Calculated properties

With HSE06+BSE, we obtain for sinoite (disilicon dinitride oxide) (-4.5% isotropic strain within the (010) plane) a binding energy of the lowest direct exciton of 0.616 eV, an energy of the lowest bright exciton of 6.825 eV and a refractive index at 589 nm with excitons of 1.911. When unstrained Si2N2O (sinoite, Cmc21) is measured, the refractive index is 1.855 (at 589 nm, greatest principal value).

Calculations on ScAlO3 in R32 with HSE06+BSE yield a binding energy of the lowest direct exciton of 0.970 eV, an energy of the lowest bright exciton of 5.482 eV and a refractive index at 589 nm with excitons of 2.030.

Calculations on AgBC4N4 in P-43m (-3% uniaxial strain along [001], other dimensions held) with HSE06+BSE yield a binding energy of the lowest direct exciton of 1.794 eV, an energy of the lowest bright exciton of 4.274 eV and a refractive index at 589 nm with excitons of 1.707.

Calculations on Li$_{2}$O (lithia) in P4$_{2}$/mnm with HSE06+BSE yield a binding energy of the lowest direct exciton of 0.712 eV, an energy of the lowest bright exciton of 4.498 eV and a refractive index at 589 nm with excitons of 1.887. In the lab, Li2O (Fm-3m) shows a refractive index of 1.644 (at 589.3 nm, 293 K).

With G0W0+BSE, we obtain for C$_{2}$HgN$_{2}$S$_{2}$ in P2$_{1}$/c (in the C$_{2}$HgN$_{2}$Se$_{2}$ lattice) a binding energy of the lowest direct exciton of 1.596 eV and a refractive index at 589 nm with excitons of 1.864.

With G0W0+BSE, we obtain for low cristobalite (silicon dioxide) ((001) biaxial strain, ε$_{∥}$ = +1%, ε$_{⊥}$ = 0) a binding energy of the lowest direct exciton of 1.318 eV and a refractive index at 589 nm with excitons of 1.466. As measured, unstrained SiO2 (low-cristobalite, P41212) has a refractive index of 1.484 (at 589 nm, 298 K, synthetic, mean index, white light, immersion). As measured, unstrained SiO2 (α-quartz, P3121) has an exciton binding energy of 0.6 eV (single crystal, approximate, absorption edge minus first exciton peak).

Calculations on CaTiF6 in Fm-3m with HSE06+BSE yield a binding energy of the lowest direct exciton of 3.778 eV, an energy of the lowest bright exciton of 4.525 eV and a refractive index at 589 nm with excitons of 1.563.

With HSE06+BSE, we obtain for ordered In$_{0.2}$Al$_{0.8}$N in R$\bar{3}$m (under 4 GPa) a binding energy of the lowest direct exciton of 0.304 eV and a refractive index at 589 nm with excitons of 2.385.